Computed values

1. low-density non-crystalline InGaZnO4 (mass density 5.53 g/cm³), Ga atom (bonded to 4 O; 2.34 Å from the defect) at interstitial H (charge +1; as a hydroxyl; nearest metals Ga at 2.3 Å, Ga at 2.3 Å, Zn at 2.5 Å, In at 2.9 Å and In at 3.0 Å): LAK on r2SCAN geometries (remark: such values missed their lab check; a learned potential made the glass; includes a lasting rearrangement of the glass) ⁷¹Ga quadrupolar coupling constant C_Q -21.8 MHz